Ni4Zn3Al (space group I4/mmm) | DFT (PBEsol) | bulk modulus K: 173 GPa
TiIrPtNi (space group Pmmm) | r2SCAN meta-GGA | atomic volume: 13.6 A^3/atom
InB3P3Sb (space group R3m) | HISS (remark: doubtful) | computed band-gap energy: 0.38 eV
ScNb2Si (space group P4/mmm), on the lattice of ScNb2Al | HSE06 hybrid DFT | frequency of the lowest Γ-point optical mode (negative values denote imaginary frequencies): 140.3 cm⁻¹
SrSnSeO6 (space group P312) | DFT (PBEsol) | atomic volume: 13.7 A^3/atom
MgZnGeS4 (space group I-4) | PET-OMat-S+D3(BJ) (machine-learned potential) (remark: without LO-TO splitting) | maximum zone-center phonon frequency (no LO-TO splitting): 383 cm⁻¹
SiSSe (space group C2/m) | PET-OMat-S+D3(BJ) (machine-learned potential) | frequency of the lowest Γ-point optical mode (negative values denote imaginary frequencies): 77.80 cm⁻¹
PtAs (space group P-3m1) | HSE12s | mean density of states in a window of roughly ±0.2 eV centred on EF: 0.336 states/eV per atom | mean Fermi speed: 9.972 10⁵ m/s